{"compound": "ferroelectric orthorhombic (Pca2_1) Hf0.5Zr0.5O2(001) sandwiched between ZrN(110) electrodes under short-circuit conditions", "system": "8 cation planes thick, ordered alloy, rock-salt ZrN strained to fit the film, abrupt single-domain model, polarization counted from cubic fluorite, at the interface that the polarization points toward", "method": "r2SCAN+rVV10", "remark": "not checked against measurements; the electrode is strained by up to 6.4%; an electrode reconstructed; the film reconstructed here", "area-normalised count of contacts from film hafnium to electrode zirconium [per nm²]": 15.1, "shortest distance from a film hafnium atom to an electrode zirconium atom [angstrom]": 3.13, "mean separation of film Hf and electrode Zr atoms in contact across the interface [angstrom]": 3.40}